Simulation summary

formula	case	method	remark	W 4f7/2 core-level binding energy relative to E<sub>F</sub> (calibrated against one experimental peak) [eV]	ΔBE(W 4f7/2) vs. the substrate peak [eV]
bare W(110) surface	surface W atom (bonded to 10 W, and to Ta of the adsorbate; level with the adsorbate-free surface's top heavy atom) beside reacted TaCl5 (split into Cl4Ta (on W) and Cl (on W)), coverage 0.88 per nm²	PBEsol ΔSCF on r²SCAN+rVV10 geometries	its lab check passed, but had no case like this; other products may be lower	30.96	-0.43